Simulation summary

A W atom occupying an Al lattice site (W(Al)) in wurtzite AlN (charge 0, spin 3/2, about Cs symmetry, nucleus: Al with 4 N at 1.87 to 1.90 Å, 3.1 Å from the atom with the most spin, mean of 2 alike) was studied in DFT-HSE06 (remark: the ground state is unsure; the isotropic part lacks core polarization), where its principal ²⁷Al hyperfine coupling of smallest magnitude equals 7.39 MHz, its intermediate-magnitude principal value of the ²⁷Al hyperfine tensor equals 7.66 MHz and its largest-magnitude principal value of the ²⁷Al hyperfine tensor equals 9.76 MHz.